a-HfO2 with a largely disordered Pb overlayer, with 2 O/nm² at the interface by r2SCAN with HSE06 band edges (remark: a learned potential made the glass; doubtful) => Φ_Bp 3.401 eV
Sb substituting for As at the TiN(001)/In0.5Ga0.5As(001) interface, 1.44×10¹⁴/cm² by r²SCAN (remark: an idealized interface; this method failed its lab check on Si and Ge) => interface segregation energy with respect to a bulk-like site in In0.5Ga0.5As -0.38 eV